DFT results

Formula & Space group & Case & Theory & Result \\
\hline
TiPt5 & Cmmm, #65 & - & DFT-HSE06 & bulk elastic modulus 262 GPa \\
ScNb2Zn6 & P6/mmm, #191 & - & DFT-PBEsol & V/N 15 Å³ per atom \\
SrMg2PAs & P3m1, #156 & in the unit cell of CaMg2PAs & evGW0@r²SCAN & calculated minimum direct band gap 3.313 eV \\
ordered CdS0.25Se0.5Te0.25 & R3m, #160 & - & Stillinger-Weber (force field) & wavenumber of the lowest-lying optical phonon at the Brillouin zone centre (negative if imaginary) 44.75 cm^-1 \\